formula  space group  functional  ΔE_f [eV per atom]
Sn3Ge3Si2  R3m  PET-OMAD-S (machine-learned potential)  0.13
PbSi2Ge3  P3m1  r²SCAN  0.19